First-principles data

r²SCAN gives PdZn2In in Cmcm a Pd 4d partial density of states at the Fermi level per eV per Pd atom of 0.15, a Zn 3d partial density of states at the Fermi level per eV per Zn atom of 0.006, an In 5s partial density of states at the Fermi level per eV per In atom of 0.13 and an In 5p partial density of states at the Fermi level per eV per In atom of 0.35.